DFT results

* BaSrInGaAl2 in Imm2, No. 44: DFT-HSE06 cell volume per atom 28 A^3/atom